Simulation summary

Au4B [No. 166], -2.4% biaxial strain in the (0001) plane, other dimensions held by DFT (LDA) → density of states within about 0.2 eV of the Fermi level 0.339 states/eV per atom
Sc4BiSe3 [No. 47], -1.2% uniaxial strain along [010] by DFT (r2SCAN) → density of states within about 0.2 eV of the Fermi level 0.557 states/eV per atom, energy relative to the unstrained cell 1.787 meV/atom, uniaxial stress, positive in tension -2.199 GPa
MgZn7S4Se4 [No. 156] by DFT (r2SCAN) → lattice constant a 3.930 Å, lattice constant c 25.79 Å, density 4.457 g/cm³, mean distance to the nearest neighbour 2.377 Å
TiNb2Ru4Al [No. 166], -1% biaxial strain in the (0001) plane by r²SCAN+D3(BJ)-ATM → density of states within about 0.2 eV of the Fermi level 0.312 states/eV per atom, energy relative to the unstrained cell 3.969 meV/atom, mean in-plane stress, positive in tension -4.372 GPa
Hf6SnSi [No. 200] by MS-PBEl → volume 20 Å³ per atom
Os2BC3 [No. 42] by DFT (r2SCAN) → elastic Debye temperature 495.9 K
LaSc3As4Se4 [No. 6], +2.25% biaxial strain in the (010) plane by hybrid DFT (HSE06) → lattice constant a 7.231 Å, lattice constant b 3.722 Å, lattice constant c 9.674 Å, density 5.673 g/cm³, mean distance to the nearest neighbour 2.722 Å, shortest distance from Se to its first shell of neighbours 2.762 Å
ScMn3S4 [R-3m] by WC → density of states within about 0.4 eV of the Fermi level 0.446 states/eV per atom, largest spin moment on one atom 3.987 μB
Ti8Ru3Pd [No. 123] by DFT (r2SCAN) → volume 15 Å³ per atom
Sr2Ni3Ag4 [No. 69] by DFT (PBEsol) → calculated band gap 0.0 eV
1T-PtS2 by rev-vdW-DF2 → shear modulus (Hill average) 39.59 GPa, Young's modulus (Hill average) 94.80 GPa, elastic constant C11 209.8 GPa, elastic constant C12 62.65 GPa, elastic constant C13 29.37 GPa
Al7Sb5As2 [R3m], +2% biaxial strain in the (0001) plane, other dimensions held by DFT (r2SCAN) → calculated smallest direct gap 0.729 eV
FeRhPdGa [No. 216] by DFT (LDA) → volume 13 Å³ per atom
Co2Sn3Pb [No. 42], on the lattice of Rh2Sn3Pb by r²SCAN+rVV10 → density of states within about 0.2 eV of the Fermi level 0.613 states/eV per atom
NaLiRaSnS4 [No. 82], on the lattice of NaLiRaSnSe4 by DFT (PBEsol) → onset of strong absorption (10 per μm) 2.940 eV, reflectance at 589 nm 19.24 %, refractive index at 589 nm 2.563, extinction coefficient at 589 nm 0.001, refractive index at 193 nm 1.957, extinction coefficient at 193 nm 1.888
C16H4Cl4N4 [P-1], -0.5% biaxial strain in the (001) plane by rVV10 → energy relative to the unstrained cell 0.039 meV/atom, mean in-plane stress, positive in tension -0.104 GPa